Calculated properties

Crystal	Symmetry	Case	Theory	Result
Cd$_2$SSe	P3m1	+2.25% biaxial strain in the (0001) plane	PBE+D4	energy difference ΔE with respect to the unstrained lattice 6.870 meV atom⁻¹; mean in-plane normal stress in the tension-positive convention 1.788 GPa
Pb2SeTe	R-3m	+2% biaxial strain in the (0001) plane, other dimensions held	DFT (LDA)	energy difference ΔE with respect to the unstrained lattice 8.487 meV atom⁻¹; mean in-plane normal stress in the tension-positive convention 2.208 GPa
In$_5$GaAl$_2$N$_8$	Cm	-3.6% biaxial strain in the (001) plane	CHGNet 0.3.0 (machine-learned potential)	energy difference ΔE with respect to the unstrained lattice 19.03 meV atom⁻¹; mean in-plane normal stress in the tension-positive convention -6.000 GPa
CuGaS2	P3m1	-1% biaxial strain in the (0001) plane	PBE+D3	energy difference ΔE with respect to the unstrained lattice 1.791 meV atom⁻¹; mean in-plane normal stress in the tension-positive convention -1.500 GPa
In$_4$PAs$_3$	R3m	+2.4% uniaxial strain along [11-20], other dimensions held	MACE-MPA-0 (machine-learned potential)	energy difference ΔE with respect to the unstrained lattice 4.632 meV atom⁻¹; σ$_{uniaxial}$ (tensile > 0) 2.094 GPa
CdGe$_2$I$_6$	P$\bar{3}$m1	+2% biaxial strain in the (0001) plane	rev-vdW-DF2	energy difference ΔE with respect to the unstrained lattice 3.882 meV atom⁻¹; mean in-plane normal stress in the tension-positive convention 0.851 GPa
Hf$_2$ZrTiO$_8$	P2	-0.8% uniaxial strain along [001]	DFT-PBE	energy difference ΔE with respect to the unstrained lattice 0.309 meV atom⁻¹; σ$_{uniaxial}$ (tensile > 0) -0.796 GPa
potassium lutetium sulfide	R$\bar{3}$m	+3% biaxial strain in the (10-10) plane	DFT-r2SCAN	energy difference ΔE with respect to the unstrained lattice 13.53 meV atom⁻¹; mean in-plane normal stress in the tension-positive convention 2.792 GPa
3R-tungsten disulphide	-	+2% biaxial strain in the (10-10) plane, other dimensions held	GFN1-xTB (tight binding)	energy difference ΔE with respect to the unstrained lattice 6.110 meV atom⁻¹; mean in-plane normal stress in the tension-positive convention 2.723 GPa
Hg$_2$SeTe	R3m	+1% uniaxial strain along [0001]	PBE+D3	energy difference ΔE with respect to the unstrained lattice 0.564 meV atom⁻¹; σ$_{uniaxial}$ (tensile > 0) 0.507 GPa
BaSrZr$_2$O$_6$	Amm2	-1% biaxial strain in the (001) plane	DFT-PBEsol	energy difference ΔE with respect to the unstrained lattice 3.023 meV atom⁻¹; mean in-plane normal stress in the tension-positive convention -3.172 GPa
CaZn$_2$P$_2$	P$\bar{3}$m1	-1% uniaxial strain along [0001]	DFT-PBEsol	energy difference ΔE with respect to the unstrained lattice 0.736 meV atom⁻¹; σ$_{uniaxial}$ (tensile > 0) -1.161 GPa
SrPbHfTiO$_6$	I$\bar{4}$	+2% biaxial strain in the (100) plane, other dimensions held	MACE-MPA-0 (machine-learned potential)	energy difference ΔE with respect to the unstrained lattice 7.854 meV atom⁻¹; mean in-plane normal stress in the tension-positive convention 4.069 GPa
cubic perovskite STO	-	-1.2% uniaxial strain along [110]	rigid-ion Morse (force field)	energy difference ΔE with respect to the unstrained lattice 1.417 meV atom⁻¹; σ$_{uniaxial}$ (tensile > 0) -3.158 GPa
SiGe	Ama2	-2% uniaxial strain along [010]	DFT-PBE	energy difference ΔE with respect to the unstrained lattice 2.765 meV atom⁻¹; σ$_{uniaxial}$ (tensile > 0) -1.974 GPa
IrCo$_2$Pt	C2/m	+2% biaxial strain in the (001) plane	PET-OMat-S (machine-learned potential)	energy difference ΔE with respect to the unstrained lattice 11.39 meV atom⁻¹; mean in-plane normal stress in the tension-positive convention 6.671 GPa